Simulation summary

Formula, Symmetry, Theory, Polycrystalline longitudinal sound velocity [km s⁻¹], Transverse acoustic velocity vT in polycrystalline form [km s⁻¹], θD from elastic constants [K]
L12 Cu3Ag, Pm-3m, EAM (force field), 3.827, 1.481, 209.7
LuFeNO, P4/mmm, DFT (PBEsol), 5.757, 3.340, 490.5
Ag1 Bi1 Cs1 Rb1, Amm2, DFT (PBEsol), 1.986, 1.002, 97.43
Ta7Co, Im-3m, EAM (force field), 3.972, 1.905, 246.9